[r2SCAN+rVV10] LiCaAlF6 in P-31c: bulk modulus = 78 GPa
[r2SCAN] orthorhombic IrOsTa in Ama2, orthorhombic: bulk modulus = 311 GPa
[r2SCAN] hexagonal NbRuSr₂O₆ in P6₃/mmc, hexagonal: bulk modulus = 168 GPa
[r2SCAN] tetragonal ZrBe₄N₄ in I4/m, tetragonal: bulk modulus = 234 GPa